First-principles data

- wurtzite GaN [P63mc], platinum-for-gallium substitution (Pt(Ga)), in its lowest form at each charge: HSE06 (remark: not checked against measurements) lowest diagonal component of the elastic dipole tensor in its principal axes, for charge state -1 and a Fermi level at the valence band edge (positive if it swells the crystal) 4.5 eV, elastic dipole P_mid (intermediate eigenvalue, positive for outward expansion of the crystal), charge -1, E_F = VBM 4.5 eV, P_max(q = -1, E_F = E_VBM), largest eigenvalue of the elastic dipole tensor (positive = expansion) 14.8 eV
- HfZrO4 [Pc], Al on Zr's site next to a vacancy of O, an ordered alloy, in its lowest form at each charge: r2SCAN (remark: the supercell may bias an open shell's anisotropy; not checked against measurements) lowest principal value of the force dipole tensor at defect charge q = 0 (positive when it dilates the crystal) -17.8 eV, middle principal value of the elastic dipole tensor P_ij at q = 0 (positive = expands the crystal) -11.2 eV, maximum eigenvalue of the elastic dipole tensor P_ij for q = 0 (positive = expansive) -1.8 eV